At the SevenNet-l3i5 (machine-learned potential) level, Ca2AsH (space group P4/nmm) shows a cell volume per atom of 21 Å3/atom. At the r2SCAN meta-GGA level, the (010) surface of Ta3Mo (space group P21/m) (9.2 Å film) shows a DOS within ~0.2 eV of EF of 0.895 states/eV per atom. At the PBEsol+D3(BJ) level, the (100) surface plane of AlNaI4 (space group I-4) (t_film = 17.8 Å) shows an electron affinity of 2.8 eV. According to HSE06 hybrid DFT, an As(O) center in Cu2BaO2 (space group I4_1/amd) (substitution level 1/12) (remark: doubtful: it includes the strain energy of another functional's geometry) has a substitution energy E_sub of 4.0 eV.